First-principles data

Compound; Space group; System; Method; Result
trigonal Ga₂AlNAs₂; P3̄m1; -; OFR2; density of states within about 0.2 eV of the Fermi energy 0.329 states/eV per atom
BaIrGa2; P63/mmc; -; DFT-HSE06; density of states within about 0.2 eV of the Fermi energy 0.533 states/eV per atom
D022 NbAl₃; -; [100]–[001] shear strain: +2.25%; DFT-r2SCAN; "density of states within about 0.2 eV of the Fermi energy 0.147 states/eV per atom; E(ε) − E(0) 2.871 meV atom⁻¹; shear component of the stress tensor 2.598 GPa"
orthorhombic TiNbGe₂Si₂; F222; -; DFT-PBEsol; "density of states within about 0.2 eV of the Fermi energy 0.282 states/eV per atom; isotropic shear modulus μ (Hill approximation) 116.5 GPa; Young's modulus (Voigt–Reuss–Hill average) 279.9 GPa; Poisson's ratio (Hill) 0.202; longitudinal wave speed cL in a polycrystal 6.994 km s⁻¹; aggregate shear-wave velocity VS 4.276 km s⁻¹"
1T'-TaTe₂; C2/m; -; r²SCAN+D3(BJ); density of states within about 0.2 eV of the Fermi energy 0.363 states/eV per atom
orthorhombic FePtB₂; Amm2; cell parameters taken from FeCoB₂; DFT (LDA); "density of states within about 0.2 eV of the Fermi energy 0.523 states/eV per atom; ⟨vF⟩ 2.790 10⁵ m/s; DOS spin polarization near EF -22.49 %; maximum local spin moment 0.328 Bohr magnetons"
tetragonal NbRu₂Al₃; P4/mmm; [001]–[100] shear strain: +2.25%; DFT-HSE06; density of states within about 0.2 eV of the Fermi energy 0.329 states/eV per atom
ZrCo2Sb2; P-3m1; -; AM05; density of states within about 0.2 eV of the Fermi energy 0.844 states/eV per atom
Zr4GaPbC2; P-6m2; -; DFT-PBEsol; density of states within about 0.2 eV of the Fermi energy 0.289 states/eV per atom
tetragonal TiMo₅Ir₂; P4̄m2; ε_[100] = +4.5%, uniaxial; DFT-r2SCAN; "density of states within about 0.2 eV of the Fermi energy 0.986 states/eV per atom; E(ε) − E(0) 37.94 meV atom⁻¹; σ_uniaxial (tensile > 0) 17.01 GPa"
C15 TaCr₂; -; -; BLYP; density of states within about 0.2 eV of the Fermi energy 1.070 states/eV per atom
trigonal Y₂N₃; P3̄m1; -; OFR2; density of states within about 0.2 eV of the Fermi energy 1.250 states/eV per atom
orthorhombic WAs₂; Cmc2₁; -; LAK; density of states within about 0.2 eV of the Fermi energy 0.163 states/eV per atom
hexagonal HfFeSb; P6₃mc; -; DFT-HSE06; "density of states within about 0.2 eV of the Fermi energy 0.287 states/eV per atom; DOS spin polarization near EF -23.48 %; maximum local spin moment 2.377 Bohr magnetons"
hexagonal ordered Mg₂PdGa₀.₅Al₀.₅; P6̄m2; -; DFT-HSE06; density of states within about 0.2 eV of the Fermi energy 0.226 states/eV per atom
tetragonal ordered AlZrTe₀.₅Se₀.₅; P4mm; -1% equibiaxial strain in (110); DFT-PBEsol; "density of states within about 0.2 eV of the Fermi energy 0.707 states/eV per atom; E(ε) − E(0) 1.188 meV atom⁻¹; avg. in-plane stress (+ = tension) -0.580 GPa"
tetragonal ordered SnSe₀.₅Te₀.₅; P4/mmm; cell parameters taken from Ge₂SeTe; WC; density of states within about 0.2 eV of the Fermi energy 0.149 states/eV per atom
tetragonal PbZnSe₂; P4/mmm; -; DFT-r2SCAN; "density of states within about 0.2 eV of the Fermi energy 0.188 states/eV per atom; ⟨vF⟩ 7.370 10⁵ m/s"
orthorhombic Ca₂Cu₂Zn; Immm; -; DFT-PBEsol; "density of states within about 0.2 eV of the Fermi energy 0.635 states/eV per atom; isotropic shear modulus μ (Hill approximation) 19.29 GPa; Young's modulus (Voigt–Reuss–Hill average) 51.53 GPa; Poisson's ratio (Hill) 0.336; longitudinal wave speed cL in a polycrystal 4.157 km s⁻¹; aggregate shear-wave velocity VS 2.067 km s⁻¹"
rhombohedral Pt₂NiSi₃; R3m; -3% equibiaxial strain in (112̄0); SOGGA; density of states within about 0.2 eV of the Fermi energy 0.438 states/eV per atom
monoclinic Ag₂CuS₂; P2₁/c; external pressure of 4 GPa; WC; density of states within about 0.2 eV of the Fermi energy 0.368 states/eV per atom
cubic VCo₃; Pm3̄m; +0.8% equibiaxial strain in (001); DFT-r2SCAN; "density of states within about 0.2 eV of the Fermi energy 0.673 states/eV per atom; ⟨vF⟩ 3.047 10⁵ m/s; E(ε) − E(0) 1.877 meV atom⁻¹; avg. in-plane stress (+ = tension) 3.535 GPa"
tetragonal HfTa₄W₅; P4/mmm; [100]–[001] shear strain: +1.2%; DFT-PBEsol; "density of states within about 0.2 eV of the Fermi energy 0.869 states/eV per atom; E(ε) − E(0) 0.736 meV atom⁻¹; shear component of the stress tensor 1.072 GPa"
Zr4HfSiN2; P-6m2; on the lattice of Ti4HfSiN2; DFT (LDA); density of states within about 0.2 eV of the Fermi energy 0.470 states/eV per atom
tetragonal WRuCu; I4mm; +1% equibiaxial strain in (110); DFT-r2SCAN; "density of states within about 0.2 eV of the Fermi energy 0.905 states/eV per atom; ⟨vF⟩ 2.176 10⁵ m/s; E(ε) − E(0) 4.286 meV atom⁻¹; avg. in-plane stress (+ = tension) 5.111 GPa"
monoclinic Y₂Mn₂Ga₂B; C2/m; +0.5% equibiaxial strain in (100); SOGGA; density of states within about 0.2 eV of the Fermi energy 0.640 states/eV per atom
orthorhombic Nb₂Ru₃IrCo₂; Pmm2; external pressure of 10 GPa; DFT-r2SCAN; density of states within about 0.2 eV of the Fermi energy 0.877 states/eV per atom
sudovikovite (PtSe₂); -; ε_[112̄0] = +0.5%, uniaxial; DFT (LDA); "density of states within about 0.2 eV of the Fermi energy 0.281 states/eV per atom; ⟨vF⟩ 4.604 10⁵ m/s; E(ε) − E(0) 0.175 meV atom⁻¹; σ_uniaxial (tensile > 0) 0.587 GPa"
hexagonal CdMoN₂; P6₃mc; ε_[0001] = -1%, uniaxial; v2-sregTM; density of states within about 0.2 eV of the Fermi energy 0.140 states/eV per atom
monoclinic VNi₂Te₆; C2/m; external pressure of 1.5 GPa; rVV10; "density of states within about 0.2 eV of the Fermi energy 0.611 states/eV per atom; DOS spin polarization near EF 24.63 %; maximum local spin moment 1.633 Bohr magnetons"
tetragonal ScIrPdB₂; I4̄m2; cell parameters taken from ScIrCoB₂; r²SCAN+rVV10; density of states within about 0.2 eV of the Fermi energy 0.279 states/eV per atom
AsSb; P21/m; -; vdW-DF3-opt1; "density of states within about 0.2 eV of the Fermi energy 0.189 states/eV per atom; ⟨vF⟩ 5.927 10⁵ m/s"